Calculated properties

RS-DDH gives triclinic As₂OSSe (P1) (remark: doubtful: the cells may differ in a second way, such as a distortion that only some of them made, so their differences needn't come from the stated change) a calculated smallest direct gap of 2.796 eV.

PBEsol predicts that tetragonal AgGa₂LaZn (I4̄m2) has a resistivity times mean free path, ρλ (in the basal plane) of 15.71 10⁻¹⁶ Ω m², a resistivity times mean free path, ρλ (along c) of 11.39 10⁻¹⁶ Ω m², a Poisson's ratio (Hill average) of 0.274, a longitudinal speed of sound in a polycrystal of 4.389 km/s, a transverse speed of sound in a polycrystal of 2.448 km/s and an elastic Debye temperature of 300.4 K.

GFN1-xTB (tight binding) gives tetragonal ordered Sn₀.₂₅Ge₀.₇₅ (P4̄m2) (-0.5% biaxial strain in the (001) plane) an energy relative to the unstrained cell of 0.361 meV/atom and a mean in-plane stress, positive in tension of -0.436 GPa.

GFN1-xTB (tight binding) predicts that Ga4AlAs5 (I-4) has a volume of 24 Å³ per atom.